Calculated properties

Task: estimate the r2SCAN+rVV10 result for Ga(NEt2)3 adsorbed on α-cristobalite SiO2(101) with 4.9 single silanols per nm² (molecular adsorbate, areal density 0.61 nm⁻²) (remark: at best metastable, as a reacted form is lower in r2SCAN+rVV10).
Answer: surface preparation energy (distortion to the adsorption geometry) 0.40 eV, distortion energy of the adsorbate, E_dist,ads 0.29 eV, adsorbate-slab interaction energy, excluding deformation energies -2.04 eV and non-local dispersion part of the adsorption energy -0.67 eV